When a P-on-O substitution in β-Ga₂O₃ in C2/m (3-fold O site with 2 tetrahedral Ga neighbors, q = -1, P off-center after relaxation) is calculated with hybrid DFT (HSE06), the distance r(P–Ga) to the 3 nearest Ga atoms adjacent to P or to its site before relaxation is 2.17 Å and the longitudinal force constant between P and each of the 3 nearest Ga atoms neighboring it or its starting site is 14.4 eV/Å².